formula & functional & new Hf–H bond length in the first product [Å] & Mayer bond order of the new Hf-H bond in the first product & net atomic charge of Hf in the first product by Hirshfeld partitioning [e] & new Si–I bond length in the second product [Å] & Mayer bond index for the Si-I bond formed in the second product & Hirshfeld atomic charge of Si in the second reaction product [e] \\
\hline
the gas-phase ligand exchange HfI4 + SiH(CH3)3 → HfHI3 + SiI(CH3)3 & ωB97X-D3(BJ) & 1.82 & 0.99 & 0.46 & 2.45 & 1.06 & 0.35 \\